Simulation summary

r2SCAN-D4//ωB97X-D3(BJ) gives gaseous MgHEt (name: ethylhydridomagnesium) (remark: not checked against measurements) a vertical ionization energy of 8.24 eV and an adiabatic ionization energy (AIE) of 7.74 eV.
rev-vdW-DF2//r2SCAN+rVV10 predicts that the reaction [C4H9S]* + Ru(EtCp)2 → EtCp* + [C4H9S]Ru(EtCp) (Ru(EtCp)2 = bis(ethylcyclopentadienyl)ruthenium) at a full inhibitor layer of butanethiol (bound by BuSH → C4H9S* + ½ H2; 6.1 per nm²) on clean Cu(111) surface (A = 1.48 nm² per cell) (remark: not checked against measurements; a surface atom is drawn up, over an unknown barrier; an inhibitor lifts off the surface, over an unknown barrier; includes a rearrangement of the surface; the top may be a constrained point on the way into the layer) has an E_TS relative to the separated reactants of 3.63 eV.